DFT results

compound; symmetry; case; theory; remark; result
S-for-Si substitution at the CSL interface of tetragonal MoSi2(110) and TiN(111) (N-terminated); -; one impurity atom per 0.71 nm², near-coincidence match of 4:9 surface cells, in-plane rotation 0.1°, misfit accommodated by straining TiN 0.9% and 0.6%; RPBE; "not checked against measurements; an idealized interface, with no sites tried inside the TiN"; segregation energy from a substitutional site in bulk MoSi2 (negative if bound) (most stable site) -1.65 eV
cubic TeZn; F-43m, #216; Zr-for-Zn substitution, dopant-favourable growth limit, (Δμ_Zr, Δμ_Zn) = (-1.23, -0.08) eV with respect to the elements; r2SCAN+rVV10 with HSE06 band edges; not checked against measurements; "formation energy with Fermi level at valence band top (charge -4) 12.16 eV; formation energy with Fermi level in mid gap 2.13 eV"
superlattice built from repeated rutile TiO2/SnO2 (110) bilayers; -; alternating layers 2 and 1 cation planes thick, mechanically free; DFT-PBEsol; "not checked against measurements; the rutile cell can't hold a distortion that may lower it"; energy relative to 0.667 rutile TiO2 + 0.333 rutile SnO2 90.4 meV per formula unit
surface-hydroxylated (0001) α-Al2O3 (areal density of bridging OH = 15.3 nm⁻²); -; "O atom (in C12H27HfO3; bonded to C and Hf; accepting an H bond from O; O-C 1.41 Å, O-Hf 2.01 Å) of the adsorbed product of the step O-H* + Hf(OtBu)4 → O-Hf(OtBu)3* + tBuOH, adsorption density 0.73 nm⁻²"; PBEsol ΔSCF on r2SCAN+rVV10 geometries; "not checked against measurements; the product may have lower forms"; core-level O 1s binding-energy shift (relative to O bonded to C and Hf in gaseous Hf(OtBu)4) -1.86 eV